Formula, Space group, Method, Result
BeTiCl4, Cmcm, r2SCAN+U+rVV10, formation energy -1.72 eV/atom
tetragonal lanthanum actinium aluminum oxide (LaAcAl2O6), "P4/mmm, no. 123", HSE06, volume 11.1 Å³/atom